Computed values

SrBiO2I (Cmcm) | HSE06, of the electrons alone, at long wavelengths | birefringence magnitude: 0.134 | n: 2.080
OsSi (Pm-3m, cubic) | r²SCAN | magnetic moment per atom: 0.00 μ_B/atom